First-principles data

[r²SCAN] Fe3Pt2 [I4/mmm]: maximum atomic magnetic moment μ_max = 3.32 μB, spontaneous magnetization = 1.74 T, unsigned degree of spin polarisation at EF = 53 %, energy gain of the FM state over the most stable alternative spin configuration = 43 meV per magnetic atom